Computed values

According to r2SCAN shifted to the HSE06 gap, CsAg2F6 (R-3) has a RI (long-wavelength limit) of 2.43, an ε<sub>∞</sub> of 5.92, a refractive index n (λ = 589 nm) of 0.71, a long-wavelength birefringence of 0.905, an optical anisotropy Δn (589 nm) of 1.148 and a direct absorption edge (α = 1 μm⁻¹) of 1.29 eV.